Computed values

According to RPBE+D4, diffusion of the Mo vacancy along the coincidence interface of tetragonal MoSi2(110) with two sheets of graphene (cell matching 4:13, misorientation 13.9°, strain on graphene 2.1%/1.8%) (remark: the same calculation in r2SCAN missed its lab check; an idealized interface; its electronic state is unsure; its dispersion energy is unsure) has a lowest-direction migration energy relative to bulk of -2.98 eV and a migration barrier in the easiest direction minus the bulk's, plus the segregation energy of -5.18 eV.